[vdW-DF] Sr4CaO5 [I4/m, no. 87], (110) slab, 5.6 Å film: ionisation energy = 2.8 eV
[HSE06+D3(BJ)] At2Br [C2], sheet, 3 layers: ionisation energy = 6.5 eV
[hybrid DFT (HSE06)] TlMnCl3 [Pnma, no. 62], (001) slab, 7.2 Å film: ionisation energy = 6.8 eV
[hybrid DFT (HSE06)] InAl4As2Sb3 [Cm, no. 8], (010) slab, 6.4 Å film: ionisation energy = 5.4 eV